{"formula": "4H-SiC", "sg": "P6_3mc, #186", "case": "Mg replacing Si, 4H polytype, charge -1, spin 1/2, on the quasi-cubic site of Si, about Cs symmetry, nucleus: C with 3 Si at 1.82 to 1.83 Å and 1 Mg at 2.08 Å, 3.45 Å from the atom with the most spin, mean of 2 alike", "xc": "hybrid DFT (HSE06)", "isotropic ¹³C hyperfine coupling constant [MHz]": 6.08, "anisotropic ¹³C HFC A_aniso (A∥ = A_iso + 2A_aniso) [MHz]": 6.73, "∫(ρ↑ − ρ↓) dV over the atom's Voronoi cell [electrons]": 0.064, "PAW-sphere s spin population of the atom [electrons]": 0.002, "l = 1 component of the spin population in the atom's PAW sphere [electrons]": 0.037}
{"formula": "cubic diamond (C)", "case": "substitutional Cu, charge -2, spin 1/2, about Cs symmetry, nucleus: C with 4 C at 1.53 to 1.55 Å, 3.96 Å from the atom with the most spin, mean of 2 alike", "xc": "hybrid DFT (HSE06)", "isotropic ¹³C hyperfine coupling constant [MHz]": 24.3, "anisotropic ¹³C HFC A_aniso (A∥ = A_iso + 2A_aniso) [MHz]": 2.74, "∫(ρ↑ − ρ↓) dV over the atom's Voronoi cell [electrons]": 0.022, "PAW-sphere s spin population of the atom [electrons]": 0.004, "l = 1 component of the spin population in the atom's PAW sphere [electrons]": 0.013}
{"formula": "α-Al2O3", "sg": "R-3c, #167", "case": "interstitial C atom, charge +3, spin 1/2, about C1 symmetry, nucleus: C with 3 O at 1.36 to 1.38 Å and 1 Al at 2.24 Å, part of the defect and with the most spin", "xc": "r2SCAN on HSE06 geometries", "remark": "a lower, rearranged state exists; in a test radical the isotropic part was over 25% off the all-electron value", "isotropic ¹³C hyperfine coupling constant [MHz]": 648, "anisotropic ¹³C HFC A_aniso (A∥ = A_iso + 2A_aniso) [MHz]": 75.4}
{"formula": "c-Si", "case": "complex of an interstitial C atom and substitutional Ge, charge +1, spin 1/2, about Cs symmetry, nucleus: C with 3 Si at 1.77 to 1.85 Å, part of the defect and with the most spin", "xc": "PBEsol on HSE06 geometries", "remark": "sensitive to the k-mesh; rough, as it's sensitive to the k-mesh", "isotropic ¹³C hyperfine coupling constant [MHz]": 15.2, "anisotropic ¹³C HFC A_aniso (A∥ = A_iso + 2A_aniso) [MHz]": 16.6}
{"formula": "wurtzite AlN", "sg": "P6_3mc, #186", "case": "C replacing Al, charge 0, spin 1/2, about Cs symmetry, nucleus: C with 3 N at 1.48 to 1.49 Å, part of the defect and with the most spin", "xc": "DD-PBE0 on HSE06 geometries", "isotropic ¹³C hyperfine coupling constant [MHz]": 120, "anisotropic ¹³C HFC A_aniso (A∥ = A_iso + 2A_aniso) [MHz]": 75.2, "∫(ρ↑ − ρ↓) dV over the atom's Voronoi cell [electrons]": 0.638}